Calculated properties

[PBEsol + transition-state theory with r2SCAN vibrations] Al₅W in #182, interstitial tungsten (remark: the same calculation in r2SCAN missed its lab check on diffusion in compounds; its lowest form is W on Al's site plus Al interstitial; a lower path may exist; may depend on the cell's size): log10 of the defect diffusivity in the basal plane in cm²/s at 300 °C = -11.7